Crystal; Space group; System; Theory; Remark; ¹⁷O Fermi contact term [MHz]; A_dip(¹⁷O) (A∥ = A_iso + 2A_dip) [MHz]; ¹⁷O quadrupole coupling constant [MHz]; Voronoi atomic spin population ρ [electrons]
monoclinic HfO₂; -; oxygen divacancy (V_O–V_O), charge -3, spin 1/2, on the O site with 4 Hf at a mean 2.20 Å and the O site with 4 Hf at a mean 2.20 Å, about Ci symmetry, nucleus: O with 3 Hf at 2.03 to 2.15 Å, 3.58 Å from the atom with the most spin, mean of 2 alike; PBEsol on HSE06 geometries; -; -2.36; -0.42; -0.61; 0.010
alpha-Al₂O₃; R3̄c; vacancy–C defect pair (V_Al–C_Al), charge +1, spin 3/2, about C1 symmetry, nucleus: O with 4 Al at 1.87 to 2.01 Å, 6.79 Å from the atom with the most spin; PBEsol on HSE06 geometries; "a state with opposed spins is lower; the ground state is unsure"; -5.92; -7.83; 2.97; 0.144